DFT results

formula  symmetry  case  functional  result
C6H9GaF3NO  P21/c  -  r2SCAN+D4  calculated Eg^dir 3.998 eV
Rh-Pt compound RhPt3  Pm-3m  (001) plane strained biaxially by +2.4%  DFT-r2SCAN  DOS near EF (about ±0.2 eV) 1.742 states/eV per atom; mean carrier speed at the Fermi energy 3.424 10⁵ m/s; strain energy 14.50 meV per atom; avg. in-plane stress (+ = tension) 5.941 GPa
barium gallium germanide (Ba3Ga2Ge2)  Immm  cell parameters taken from Ba3Al2Ge2  DFT-PBEsol  mean nearest-neighbour (NN) spacing 2.937 Å; Ga-site bond length averaged over the 3 nearest neighbours 2.546 Å
U-Ga compound UGa  Cmmm  relaxed from Cmcm  DFT-PBEsol  spin polarisation near the Fermi level 3.97 %; total energy with respect to the Cmmm structure 3.12 meV per atom
strontium copper nickel phosphide (SrCuNiP2)  F222  F222 ordered phase  DFT-r2SCAN  volume per atom 15.8 Å³/atom
Ta2Nb4As3Bi3  Cm  -  DFT-r2SCAN  heat of formation -0.15 eV atom⁻¹
titanium selenide (TiSe2)  -  nanosheet  DFT-r2SCAN  lowest ω_opt(Γ) (< 0 if imaginary) 136.9 1/cm
lithium magnesium phosphide (Li4MgP2)  R-3m  -  MACE-MPA-0 (machine-learned potential)  bulk elastic modulus 36 GPa